Simulation summary

Formula, Symmetry, System, Theory, Remark, Result
Mg5Pd4Pt, P4/mmm, +3.38% [100]/[001] shear strain, rVV10, -, calculated bandgap 0.00 eV
Sn3SSe3Te2, P3m1, "P3m1-ordered, unlike-pair fraction 0%", PET-MAD-S 1.6 (machine-learned potential), doubtful: it includes the strain energy of another functional's geometry, "E_rel (reference: P3m1 ordering, 25% unlike pairs) 0.523 meV atom⁻¹"